First-principles data

At the OFR2 level, AlCoPtTi (F-43m, No. 216) (+2.4% uniaxial strain along [001]) shows a calculated band gap of 0.0 eV.

At the HSE12 level, CuPt7 (Fm-3m, No. 225) (at 5 GPa) shows a calculated band gap of 0.0 eV.

According to r2SCAN, PbLiSeF (P4/nmm) has a calculated band gap of 1.8 eV.

At the vdW-DF2 level, CsGa6 (Pm-3m, No. 221) shows a calculated band gap of 0.0 eV.